Simulation summary

a-HfO₂ with a surface OH coverage of 6.7 per nm², reaction O-[C3H9Si]* + Hf(NO3)4 → O-Hf(NO3)3* + [C3H9Si]NO3 at a full inhibitor layer of (dimethylamino)trimethylsilane (bound by SiMe3(NMe2) + H* → SiC3H9* + C2H7N; 2.5 per nm²), surface cell area 1.19 nm² by rev-vdW-DF2//r²SCAN+rVV10 (remark: not checked against measurements; one patch of a glass that a learned potential made) -> TS energy relative to separated reactants 1.42 eV, activation barrier relative to the adsorbed state 1.98 eV, final-state energy with products adsorbed, relative to reactants at infinite separation 0.14 eV, E(separated products) − E(separated reactants) -0.57 eV
pristine W(110), reaction Hf(OiPr)4 → C12H27HfO4* + H* (by C-H scission; Hf(OiPr)4 = tetraisopropoxohafnium) at a full inhibitor layer of butanethiol (bound by BuSH → C4H9S* + ½ H2; 6.1 per nm²), less one molecule per cell,, surface cell area 1.48 nm² by optB88-vdW//r²SCAN+rVV10 (remark: not checked against measurements; the reference layer relaxed to a lower form) -> TS energy relative to separated reactants 0.50 eV, activation barrier relative to the adsorbed state 1.55 eV, ΔETS = ETS(with inhibitor) − ETS(without inhibitor), best site on each surface 3.36 eV, final-state energy with products adsorbed, relative to reactants at infinite separation 0.04 eV
pristine Cu(111), reaction Mo(PhEt)2 → MoC8H10* + C8H10* (Mo(PhEt)2 = bis(ethylbenzene)molybdenum), surface cell area 1.48 nm² by r²SCAN+rVV10 (remark: this method missed its lab check on barriers; a structure isn't fully relaxed; the path was followed in a higher electronic state; the saddle may be that of another motion) -> TS energy relative to separated reactants -0.16 eV
bare Ru(0001), reaction [C8H18O3P]* + Ru(tmm)(CO)3 → [C8H18O3P]Ru(tmm)(CO)2* + CO (Ru(tmm)(CO)3 = tricarbonyl(trimethylenemethane)ruthenium) at a full inhibitor layer of octylphosphonic acid (bound by OctPO3H2 → PC8H18O3* + ½ H2; 5.7 per nm²), less one molecule per cell,, 1.57 nm² cell by optB88-vdW//r²SCAN+rVV10 (remark: not checked against measurements; from a constrained structure, not a true saddle; the reference layer relaxed to a lower form) -> TS energy relative to separated reactants 3.99 eV, activation barrier relative to the adsorbed state 4.83 eV
a-SiO₂ with a surface OH coverage of 4.1 per nm², reaction [C4H12NSi]* + CoCp(CO)2 → [C4H12NSi]Co(C5H5)(CO)* + CO (CoCp(CO)2 = dicarbonyl(cyclopentadienyl)cobalt) at a full inhibitor layer of bis(dimethylamino)dimethylsilane (bound by SiMe2(NMe2)2 + H* → SiC4H12N* + C2H7N; 2.1 per nm²), less one molecule per cell,, surface cell area 1.45 nm² by rev-vdW-DF2//r²SCAN+rVV10 (remark: not checked against measurements; one patch of a glass that a learned potential made; the reference layer relaxed to a lower form; the slab has a lower form) -> TS energy relative to separated reactants 1.36 eV, activation barrier relative to the adsorbed state 1.95 eV, final-state energy with products adsorbed, relative to reactants at infinite separation 1.20 eV, E(separated products) − E(separated reactants) 1.34 eV
pristine TiN(100), reaction [C4H9S]* + ZrCp(NMe2)3 → NMe2* + [C4H9S]Zr(C5H5)(NMe2)2 (ZrCp(NMe2)3 = (cyclopentadienyl)tris(dimethylamido)zirconium) at a full inhibitor layer of butanethiol (bound by BuSH → C4H9S* + ½ H2; 5.6 per nm²), less one molecule per cell,, surface cell area 1.78 nm² by optB88-vdW//r²SCAN+rVV10 (remark: not checked against measurements; from a constrained structure, not a true saddle; the reference layer relaxed to a lower form) -> TS energy relative to separated reactants 3.99 eV